TiPt3 in I4/mmm, on the lattice of TiAl3 / revTPSS / computed band-gap energy 0.00 eV
AlNbO4 in F-43m / r2SCAN (remark: doubtful) / directionally averaged hole effective mass (harmonic mean) 2.325 mₑ
Ga2AsSb in Pmn21 / PBEsol / E_form -0.20 eV atom⁻¹
AuHf4Ir in P4/mmm / PET-MAD-S 1.6 (machine-learned potential) / mean atomic volume 19.6 Å^3/atom
NbPdSi in P-62m / LDA (remark: doubtful: it includes the strain energy of another functional's geometry) / E_form -0.68 eV atom⁻¹
C2HfTi2 in R-3m / WC / D(E) averaged from about 0.2 eV below to about 0.2 eV above E_F 0.569 states/eV per atom
MgZn3S2Se2 in R3m, +1% uniaxial strain along [0001], other dimensions held / BEEF-vdW / energy relative to the unstrained structure 0.642 meV per atom / applied uniaxial stress (σ > 0 for tension) 1.071 GPa
AsCu3SSe3 in R3m, pressure: 2 GPa / HSE12s / mean atomic volume 20.3 Å^3/atom
Be2Zn2STe3 in P-4m2 / PBEsol (remark: doubtful) / ε_∞ (isotropic average) 7.997 / static refractive index n(0) averaged over directions 2.828
Sr5Se4Te in Immm, on the lattice of Ba5Se4Te / HSE06 / computed min. direct gap 2.888 eV
N5Nb2Ti2V in P3m1 / r2SCAN / D(E) averaged from about 0.2 eV below to about 0.2 eV above E_F 0.490 states/eV per atom
CuIrLa in Imma / HSE06 / E_form -0.50 eV atom⁻¹
Au3Ni in P4/mmm / r2SCAN (remark: without LO-TO splitting) / highest Γ-point phonon frequency 209 cm-1
Cu2MgSrZn2 in P-3m1, with the lattice vectors of SrMgAu2Zn2 / r2SCAN+SOC / D(E) averaged from about 0.2 eV below to about 0.2 eV above E_F 0.416 states/eV per atom
S6SeZn7 in R3m / HSEsol+SOC / computed band-gap energy 2.48 eV
NiGe2 in I4/mcm / WC / D(E) averaged from about 0.2 eV below to about 0.2 eV above E_F 0.472 states/eV per atom
Heusler Co2FeGe, uniaxial strain ε = +2.4% along [110] / r2SCAN / lowest optical phonon frequency at Γ (imaginary shown as negative) 197.3 cm-1
K2SiAs2 in Ibam / PBEsol / E_form -0.45 eV atom⁻¹
HfNbTi2C4 in Cmmm / HSE06 / D(E) averaged from about 0.2 eV below to about 0.2 eV above E_F 0.173 states/eV per atom
AlAsB5P5 in Pm, uniaxial strain ε = +1% along [010] / HISS / computed band-gap energy 0.95 eV
PbSnSSe in P2/m, -1% uniaxial strain along [100] / PBEsol (remark: without LO-TO splitting) / highest Γ-point phonon frequency 204 cm-1
Ge2NbV2Zr in P4mm / HSEsol / lowest optical phonon frequency at Γ (imaginary shown as negative) 109.1 cm-1
CoCu2Ni in C2/m / PBEsol / mean Cu–neighbor distance (12 nearest neighbors) 2.482 Å
Ba3Ga2O6 in I4/mmm / LDA / elastic Debye temperature θ_D 380.7 K
CaHfPt2Ti in I-4m2 / r2SCAN / E_form -0.91 eV atom⁻¹
Gd3O12Sc3Te in R3 / MACE-MPA-0 (machine-learned potential) / bulk modulus 134 GPa
O8SiSn6 in F-43m, pressure: 2.5 GPa / PBEsol / lowest optical phonon frequency at Γ (imaginary shown as negative) -52.51 cm-1
O4SnSr2 in Cmce, (100) in-plane biaxial strain of -1% / r2SCAN+D3(BJ) / mean atomic volume 14.5 Å^3/atom
Ca4N2ClI in R-3m, +1.2% biaxial strain in the (11-20) plane / SevenNet-l3i5 (machine-learned potential) / lowest optical phonon frequency at Γ (imaginary shown as negative) 50.11 cm-1
BrPSr2 in I41/amd / LDA / directionally averaged hole effective mass (harmonic mean) 0.515 mₑ / modulus of rigidity (Hill average) 24.89 GPa / modulus of elasticity (Hill average) 61.60 GPa / elastic modulus C11 109.4 GPa / elastic modulus C12 14.17 GPa / elastic modulus C13 13.95 GPa
Pd5Si in R32 / r2SCAN / computed band-gap energy 0.00 eV
AgBaSrZn in F-43m / MS-PBEl / D(E) averaged from about 0.2 eV below to about 0.2 eV above E_F 0.875 states/eV per atom / average band velocity magnitude at E_F 4.522 10⁵ m/s